First-principles data

Formula, Space group, Case, Functional, Remark, Result, measured
Be2Cr, P63/mmc, "(10-10) surface, 7.3 Å film", vdW-DF-cx, doubtful: it includes the strain energy of another functional's geometry, surface energy per unit area 4.1 J m-2, -
(10-10) ordered Mg0.5Zn0.5O surface, No. 166, 3.5 Å thick, rigid-ion Morse (force field), -, surface energy per unit area 1.8 J m-2, -
(11-20) HgMnSSe surface, No. 156, 8.3 Å thick, PBE, -, maximum local spin moment 4.720 μ_B, -
SnZrBa2O6, No. 225, -, PBEsol, -, a 8.301 Å, -
ordered Si0.5Sn0.5, No. 186, -, r2SCAN, -, formation energy per atom 0.2 eV atom⁻¹, -
In6P3As2Sb, No. 115, "neutral arsenic antisite on the indium site (site 1 of 3), 24-atom supercell, referenced to the pure elements", PET-OMAD-S (machine-learned potential), -, ΔEf 1.7 eV, -
ZrTaSnSe4S2, -, sheet, PBE, -, computed band gap 0.0 eV, -
InGaS3, R3c, "(11-20) surface, 12.7 Å film", optB88-vdW, doubtful: it includes the strain energy of another functional's geometry, surface energy per unit area 0.3 J m-2, -
dolomite-type BaB2TiO6, R-3, "Sb substituting for Ti, 1 in 4", LAK, -, M_tot per cell 1 μ_B; maximum local spin moment 0.295 μ_B, -
Ni3CoSi8, No. 47, "platinum at the nickel position (site 2 of 2), sublattice concentration 1/6", PBEsol, -, a 3.817 Å; lattice parameter b 5.424 Å; unit-cell parameter c 7.637 Å; average of the 8 shortest interatomic distances from the doping site 2.456 Å; relative change in volume per atom 2.988 %, -
InTe, P63/mmc, "sheet, 2 layers", r²SCAN+rVV10, -, ionization potential (IP) 5.3 eV, -
Ti3LaSi4, No. 6, "neutral vacant silicon site (site 2 of 4), cell size N_atoms = 32", LDA, -, D(E) averaged from about 0.4 eV below to about 0.4 eV above EF 0.672 states/eV per atom, -
(110) B2 RhY surface, No. 221, 9.6 Å thick, PBEsol, -, surface energy per unit area 1.4 J m-2, -
Hf4NbC3N2, Imm2, "(010) surface, 9.0 Å film", PBEsol, -, vacuum work function 3.1 eV, -
anti-Ruddlesden-Popper Ca4Sb2O, -, "neutral vacant oxygen site, cell size N_atoms = 35", vdW-DF, doubtful, computed largest Eg near the Fermi energy 0.575 eV, -
wurtzite ZnSe, P63mc, "(11-20) surface, 4.0 Å film", HSE06@PBE, -, computed band gap 3.7 eV, "bulk ZnSe (wurtzite, P63mc): band gap = 2.8 eV"
tantalum(IV) sulfide (TaS2), No. 166, "2D sheet, 2-layer-thick film", r²SCAN+D3(BJ), -, D(E) averaged from about 0.2 eV below to about 0.2 eV above EF 0.512 states/eV per atom, -
ordered BeSe0.5S0.5, No. 115, -, AM05, -, computed band gap 2.4 eV, -
PtPdSe2S2, No. 2, -, PBEsol, -, formation energy per atom -0.3 eV atom⁻¹, -
Sn3Se2S4, No. 2, "2D sheet, 1-layer", r²SCAN+D3(BJ), -, EA 5.1 eV, -
iron sulfarsenide (FeAsS), No. 14, "(010) facet, 14.0 Å thick", r²SCAN+rVV10, doubtful: it includes the strain energy of another functional's geometry, surface energy per unit area 1.6 J m-2, -
ordered SnGe0.5Si3.5C, No. 8, -, PBEsol+D3(BJ), doubtful: it includes the strain energy of another functional's geometry, Ge3Si7C2–Sn3Si7C2 mixing energy (Cm endmembers as reference) 48.99 meV/atom, -
Al6SbP2As3, No. 8, -, GFN1-xTB (tight binding), -, average volume per atom 22 A^3/atom, -
(11-20) ordered Cd0.5Zn0.5S0.5Se0.5 surface, No. 160, 12.0 Å thick, PBEsol, -, surface energy per unit area 0.3 J m-2, -